DFT results

ordered In0.5Ga1.5NSb(010) slab (Cm, #8), 3.8 Å slab by PBEsol → electron affinity 3.27 eV
Cu5Ag2(11-20) slab (R-3m, #166), 6.7 Å slab by r2SCAN → workfunction 4.27 eV
ScGe (C2/c) by SOGGA → electronic DOS in a window of about ±0.4 eV centered on the Fermi energy 0.514 states/eV per atom
Fe4Cs7F15 (P21/c, #14), Ga substituting for Fe (site 1 of 2), 1 out of 8 by HSE06 (remark: doubtful: it includes the strain energy of another functional's geometry) → substitutional energy 2.58 eV
Cu6Ag(010) slab (Immm, #71), 5.2 Å slab by r2SCAN → mean NN distance 2.495 angstrom, film thickness measured between the outermost atomic centers 3.723 angstrom, closest atom–atom distance 2.464 angstrom
ReMoS3Se (P2/m, #10) by rVV10 → electronic DOS in a window of about ±0.4 eV centered on the Fermi energy 0.456 states/eV per atom, GH 29.44 GPa, E_Hill 73.76 GPa, Poisson's ratio (Voigt–Reuss–Hill average) 0.253
BaSe3(001) slab (Cmcm, #63), 11.7 Å slab by r²SCAN+D4 → E_vac − E_VBM 4.66 eV
ZrS2, V substituting for Zr in a sheet, 6.25% V by HSE06 (remark: doubtful) → electron affinity 5.58 eV
MnRhCoSi (F-43m), (110) surface, 8.1 Å film by PBEsol → surface energy per unit area 2.11 J m-2
Ga3NiRh2Zr3 (P-62m, #189) by PBEsol (remark: without LO-TO splitting) → highest-frequency Γ mode without LO–TO splitting 242 1/cm
CuNb2CS2 (P3m1, #156), Sn substituting for Nb (3-fold site), 1 out of 8 by PBEsol → substitutional energy 4.93 eV
ordered In0.4Ga0.6As0.4Sb0.6 (Imm2, #44) by vdW-DF3-opt1 (remark: doubtful: it includes the strain energy of another functional's geometry) → enthalpy of formation -0.15 eV/atom
Au3O4 (P21/c, #14) by r2SCAN → enthalpy of formation -0.09 eV/atom
AlNbC (P4/nmm, #129), neutral vacancy on the Nb sublattice, 48-atom supercell, elemental reference states by r²SCAN+D3(BJ)-ATM (remark: doubtful) → ΔEf 3.38 eV
CuPdCa3(010) slab (P21/m, #11), 4.2 Å slab by HSE06 → electronic DOS in a window of about ±0.2 eV centered on the Fermi energy 0.548 states/eV per atom
In2BP3 (I-4m2), (100) surface, 3.7 Å film by PBEsol → electron affinity 4.13 eV
Ni3Ba(11-20) slab (R-3m, #166), 6.1 Å slab by LDA → net magnetization 0.29 μ_B/atom
InPdZr6(100) slab (I4/mmm, #139), 6.6 Å slab by PBEsol → surface energy per unit area 1.71 J m-2
Cu2Al3 (P-3m1) by r²SCAN+rVV10 → electronic DOS in a window of about ±0.4 eV centered on the Fermi energy 0.224 states/eV per atom
CdPb2O2I2 (C2/m, #12) by r²SCAN+rVV10 → enthalpy of formation -1.22 eV/atom
Nb2MnSi2 (P4/mbm), (100) surface, 9.5 Å film by HISS (remark: not the ground state) → electronic DOS in a window of about ±0.2 eV centered on the Fermi energy 0.391 states/eV per atom, spin polarization near the Fermi level -6.50 %, maximum site-projected spin moment 4.240 μB
Nb2Zr4C3N3 (C2/m, #12), Bi substituting for Zr, 1 out of 12 by HSE06 (remark: doubtful: it includes the strain energy of another functional's geometry) → substitutional energy 8.02 eV
La2AsTe(110) slab (P4/mmm, #123), 6.3 Å slab by HSE06 (remark: doubtful: it includes the strain energy of another functional's geometry) → surface energy per unit area 0.49 J m-2
CuGeO3(010) slab (P21/c, #14), 13.5 Å slab by HSE06 (remark: doubtful: two programs disagree under PBEsol) → surface energy per unit area 1.19 J m-2